BaNa2NBr in P4/mmm was studied in PET-OMat-S (machine-learned potential), where its bulk elastic modulus equals 28 GPa.